{"formula": "Sn2HfF8", "case": "neutral fluorine vacancy defect (v_F) (site 3 of 3) in a sheet, 33-atom cell", "xc": "r²SCAN+D3(BJ)", "remark": "doubtful", "ionization potential [eV]": 4.47}
{"formula": "monoclinic K2CdCl4", "sg": "C2/m, no. 12", "case": "(100)-oriented surface, 17.2 Å film", "xc": "HSE06", "ionization potential [eV]": 6.97}
{"formula": "orthorhombic RbAu2AsS4", "sg": "I222, no. 23", "case": "(001)-oriented surface, 8.6 Å film", "xc": "GAM", "ionization potential [eV]": 5.76}
{"formula": "hafnium diselenide", "case": "tellurium substitutional on selenium (Te_Se) in a sheet, 1 in 32", "xc": "HSE06", "ionization potential [eV]": 6.09}
{"formula": "trigonal InSbSe3", "sg": "P3m1, no. 156", "case": "sheet, 3 layers", "xc": "HSE06+D3", "remark": "doubtful", "ionization potential [eV]": 4.70}
{"formula": "AgBSe2", "case": "sheet", "xc": "LDA", "ionization potential [eV]": 5.56}
{"formula": "Rb2OsF6", "sg": "Fm-3m", "case": "(110) surface, 12.2 Å film", "xc": "HSE12", "remark": "doubtful: this k-mesh is coarse for a metal", "ionization potential [eV]": 6.32}
{"formula": "monoclinic In3GaTe2Se2", "sg": "Pm, no. 6", "case": "sheet, 2 layers", "xc": "HSE12", "remark": "doubtful", "ionization potential [eV]": 5.95}
{"formula": "rhombohedral AgMnSe2", "sg": "R3m, no. 160", "case": "(11-20)-oriented surface, 3.7 Å film", "xc": "HSE06", "remark": "not the ground state", "ionization potential [eV]": 5.44}
{"formula": "monoclinic WMo4S4Se6", "sg": "Cm, no. 8", "case": "sheet, 1 layer", "xc": "LDA", "remark": "doubtful", "ionization potential [eV]": 5.93}
{"formula": "CuBiSeTe", "case": "neutral Se-on-Te antisite in a sheet, 32-atom cell", "xc": "HSE12", "ionization potential [eV]": 5.53}
{"formula": "KCl2", "sg": "C2/m", "case": "(010) surface, 6.5 Å film", "xc": "TPSS", "ionization potential [eV]": 5.68}
{"formula": "cubic K2NaCrF6", "sg": "Fm-3m, no. 225", "case": "(110)-oriented surface, 5.8 Å film", "xc": "LDA", "ionization potential [eV]": 4.39}
{"formula": "monoclinic MgV2O2F8", "sg": "C2/m, no. 12", "case": "sheet, 3 layers", "xc": "LDA", "ionization potential [eV]": 9.93}
{"formula": "tetragonal Sr4CaS5", "sg": "I4/mmm, no. 139", "case": "(100)-oriented surface, 6.3 Å film", "xc": "PBEsol", "ionization potential [eV]": 3.78}
{"formula": "GeAsSe", "sg": "C2/m", "case": "sheet, 5 layers", "xc": "optB86b-vdW", "ionization potential [eV]": 4.84}
{"formula": "trigonal cesium hexachlorostannate", "sg": "P-3m1, no. 164", "case": "(10-10)-oriented surface, 18.7 Å film", "xc": "HISS", "ionization potential [eV]": 7.82}
{"formula": "PtS2Cl2", "sg": "C2/m", "case": "sheet, 4 layers", "xc": "rVV10", "ionization potential [eV]": 7.03}
{"formula": "monoclinic Cd4HgSeTe4", "sg": "Cm, no. 8", "case": "(010)-oriented surface, 4.5 Å film", "xc": "HISS", "ionization potential [eV]": 6.06}
{"formula": "monoclinic Ba2SrWO6", "sg": "C2/m, no. 12", "case": "(010)-oriented surface, 9.0 Å film", "xc": "r²SCAN+D3(BJ)-ATM", "ionization potential [eV]": 5.31}
{"formula": "trigonal Ga3AlAs4", "sg": "P3m1, no. 156", "case": "(11-20)-oriented surface, 10.0 Å film", "xc": "PBE0@PBE", "ionization potential [eV]": 5.91}
{"formula": "orthorhombic La2TaN3O", "sg": "Immm, no. 71", "case": "(100)-oriented surface, 4.0 Å film", "xc": "HISS", "ionization potential [eV]": 3.67}
{"formula": "tetragonal In2SbBi", "sg": "I-42d, no. 122", "case": "(110)-oriented surface, 7.0 Å film", "xc": "PBEsol", "ionization potential [eV]": 4.37}
{"formula": "SrV3O8", "sg": "C2/m", "case": "(100) surface, 4.3 Å film", "xc": "HSE06", "remark": "doubtful: differences from other cells or methods may come from unequal k-meshes, smearings or other settings", "ionization potential [eV]": 7.05}
{"formula": "trigonal BaBi2O6", "sg": "P-31m, no. 162", "case": "(10-11)-oriented surface, 7.4 Å film", "xc": "LDA", "ionization potential [eV]": 6.48}
{"formula": "monoclinic Sn6SSe5", "sg": "C2/m, no. 12", "case": "(010)-oriented surface, 12.6 Å film", "xc": "LDA", "ionization potential [eV]": 4.70}
{"formula": "orthorhombic Mg2SSe", "sg": "Pmmn, no. 59", "case": "(100)-oriented surface, 5.6 Å film", "xc": "r2SCAN", "ionization potential [eV]": 4.83}
{"formula": "rhombohedral InAsF6", "sg": "R-3, no. 148", "case": "(11-20)-oriented surface, 15.2 Å film", "xc": "PBEsol", "ionization potential [eV]": 7.84}
{"formula": "orthorhombic In4AlP2Sb3", "sg": "Imm2, no. 44", "case": "(010)-oriented surface, 6.6 Å film", "xc": "HISS+SOC", "ionization potential [eV]": 4.99}
{"formula": "cadmium iodide", "case": "zinc substitutional on cadmium (Zn_Cd) in a sheet, 1 in 16", "xc": "HISS", "ionization potential [eV]": 7.35}
{"formula": "tetragonal Tl2ZnSiTe4", "sg": "I-42m, no. 121", "case": "(100)-oriented surface, 4.2 Å film", "xc": "PBEsol", "ionization potential [eV]": 5.17}
{"formula": "orthorhombic strontium carbonate", "sg": "Ama2, no. 40", "case": "(110)-oriented surface, 10.7 Å film", "xc": "TM", "ionization potential [eV]": 5.59}